DFT results

compound; symmetry; functional; result
Pt₂BaGe₂; Cmcm; r²SCAN; "average volume of barium atoms by Bader partitioning 27.5 Å³; average volume of platinum atoms by Bader partitioning 23.6 Å³; average volume of germanium atoms by Bader partitioning 20.5 Å³"
NiCo₂Ti₃; P4/mmm; r²SCAN; "average volume of titanium atoms by Bader partitioning 10.0 Å³; average volume of cobalt atoms by Bader partitioning 16.7 Å³; average volume of nickel atoms by Bader partitioning 16.7 Å³"
UNaBr₆; C2; r2SCAN+U; "average volume of sodium atoms by Bader partitioning 9.9 Å³; average volume of uranium atoms by Bader partitioning 18.6 Å³; average volume of bromine atoms by Bader partitioning 42.2 Å³"
Ga₅CoEr; P4/mmm; r²SCAN; "average volume of erbium atoms by Bader partitioning 15.0 Å³; average volume of cobalt atoms by Bader partitioning 13.8 Å³; average volume of gallium atoms by Bader partitioning 17.5 Å³"
Sn₃Pt₂PdY₃; P6̄2m; r²SCAN; "average volume of yttrium atoms by Bader partitioning 15.2 Å³; average volume of palladium atoms by Bader partitioning 21.4 Å³; average volume of platinum atoms by Bader partitioning 28.5 Å³; average volume of tin atoms by Bader partitioning 23.6 Å³"
Al₄Pd₂ScY; Amm2; r²SCAN; "average volume of yttrium atoms by Bader partitioning 15.4 Å³; average volume of scandium atoms by Bader partitioning 12.3 Å³; average volume of palladium atoms by Bader partitioning 31.1 Å³; average volume of aluminum atoms by Bader partitioning 13.7 Å³"
Au₄TiZr₃; P4mm; r²SCAN; "average volume of zirconium atoms by Bader partitioning 16.8 Å³; average volume of titanium atoms by Bader partitioning 13.4 Å³; average volume of gold atoms by Bader partitioning 22.4 Å³"
Ni₃P₂Se₈; P3̄m1; r2SCAN+rVV10; "average volume of nickel atoms by Bader partitioning 12.7 Å³; average volume of phosphorus atoms by Bader partitioning 16.2 Å³; average volume of selenium atoms by Bader partitioning 28.8 Å³"